At the RPBE level, S diffusion along the coincidence interface of Cu(111) with N-terminated wurtzite AlN(000-1) (matched at 13:9 surface cells, rotated by 13.9°, AlN strained by -2.2% and -2.2%) (remark: the same calculation in r2SCAN missed its lab check; an idealized interface; the cell's two interfaces act on each other across the thin layer) shows an energy of S in the substitutional position above its ground-state configuration there of 0.13 eV, a relative energy of the substitutional S–vacancy pair on Cu sites, referenced to the most stable S state there of 0.00 eV and a ΔE of the S interstitial or interstitialcy vs. the most stable S configuration there of 0.02 eV. At the r²SCAN level, S diffusion along the coincidence interface of Rh(111) with Ta-terminated WC-type TaN(0001) (matched at 16:13 surface cells, rotated by 13.9°, TaN strained by 1.5% and 1.5%) (remark: this method missed its lab check; an idealized interface) shows an energy of S in the substitutional position above its ground-state configuration there of 0.00 eV.